Computed values

α-cristobalite SiO2(101) surface with 4.9 single silanol groups per nm², N atom (in C6H20Hf2N3O3; bonded to 2 C and Hf; one of 3 alike) of the adsorbed product of the step Hf-O-H* + Hf(NMe2)4 → Hf-O-Hf(NMe2)3* + HNMe2 (earlier: HfCl4 binds at O-H and loses Cl as HCl, then H2O replaces the grafted group's Cl with OH, releasing HCl (three times)), areal coverage of 0.61 per square nanometer by r2SCAN+rVV10 (remark: the product may have lower forms) => interatomic distance between bonded N and C atoms 1.45 Å, interatomic distance between bonded N and Hf atoms 2.03 Å, perpendicular height above the outermost heavy atom of the adsorbate-free substrate 2.3 Å
bare Ru(0001) surface, N atom (in C6H14N; bonded to 2 C, and to Ru of the surface) of the adsorbed product of the step SiH3(NiPr2) → SiH3* + NiPr2*, areal coverage of 0.99 per square nanometer by r2SCAN+rVV10 (remark: the product may have lower forms) => interatomic distance between bonded N and C atoms 1.47 Å, length of the N-Ru bond to the substrate 1.98 Å, perpendicular height above the outermost heavy atom of the adsorbate-free substrate 2.1 Å
4H-CSi, C-N pair (C_i–N_i), 4H host, C1-symmetric defect of net charge -1 by PBEsol at r2SCAN's lattice => N–C bond length at the defect 1.446 Å, mean C–C distance (defect C to 2 neighbours) 1.519 Å